Simulation summary

Crystal	Symmetry	System	Theory	EA [eV]
CuHfNS	R-3m	(11-20) facet, 3.6 Å film	HSE12	3.84